{"formula": "orthorhombic Mg8AuZn2", "sg": "Immm", "xc": "r²SCAN", "imaginary part of the interband dielectric function at 0.5 eV": 91, "imaginary part of the interband dielectric function at 0.75 eV": 42, "imaginary part of the interband dielectric function at 1 eV": 19, "imaginary part of the interband dielectric function at 1.25 eV": 21, "imaginary part of the interband dielectric function at 1.5 eV": 49, "imaginary part of the interband dielectric function at 2 eV": 30}
{"formula": "monoclinic La6AsP3Se2", "sg": "C2/m", "xc": "r²SCAN+rVV10", "imaginary part of the interband dielectric function at 0.5 eV": 1.9, "imaginary part of the interband dielectric function at 0.75 eV": 0.86, "imaginary part of the interband dielectric function at 1 eV": 0.63, "imaginary part of the interband dielectric function at 1.25 eV": 0.51, "imaginary part of the interband dielectric function at 1.5 eV": 0.61, "imaginary part of the interband dielectric function at 2 eV": 3.5}
{"formula": "tetragonal Ca2RuAuN", "sg": "P4/mmm", "xc": "r²SCAN", "imaginary part of the interband dielectric function at 3 eV": 5.0, "imaginary part of the interband dielectric function at 5 eV": 4.2}
{"formula": "Pd4Cu4Au", "sg": "I4/mmm", "xc": "r²SCAN", "imaginary part of the interband dielectric function at 0.5 eV": 33, "imaginary part of the interband dielectric function at 0.75 eV": 28, "imaginary part of the interband dielectric function at 1 eV": 28, "imaginary part of the interband dielectric function at 1.25 eV": 25, "imaginary part of the interband dielectric function at 1.5 eV": 23, "imaginary part of the interband dielectric function at 2 eV": 15}
{"formula": "monoclinic La8CoIr2", "sg": "C2/m", "xc": "r²SCAN", "imaginary part of the interband dielectric function at 0.5 eV": 83, "imaginary part of the interband dielectric function at 0.75 eV": 49, "imaginary part of the interband dielectric function at 1 eV": 39, "imaginary part of the interband dielectric function at 1.25 eV": 33, "imaginary part of the interband dielectric function at 1.5 eV": 28, "imaginary part of the interband dielectric function at 2 eV": 19}
{"formula": "MgZrRh", "sg": "Pnma", "xc": "r²SCAN", "imaginary part of the interband dielectric function at 0.5 eV": 86, "imaginary part of the interband dielectric function at 0.75 eV": 60, "imaginary part of the interband dielectric function at 1 eV": 41, "imaginary part of the interband dielectric function at 1.25 eV": 33, "imaginary part of the interband dielectric function at 1.5 eV": 25, "imaginary part of the interband dielectric function at 2 eV": 20}
{"formula": "monoclinic Ca8PdAg2", "sg": "C2/m", "xc": "r²SCAN", "imaginary part of the interband dielectric function at 3 eV": 3.6, "imaginary part of the interband dielectric function at 5 eV": 3.6}
{"formula": "orthorhombic Ni2Si", "sg": "Cmcm", "xc": "r²SCAN", "imaginary part of the interband dielectric function at 3 eV": 8.8, "imaginary part of the interband dielectric function at 5 eV": 7.7}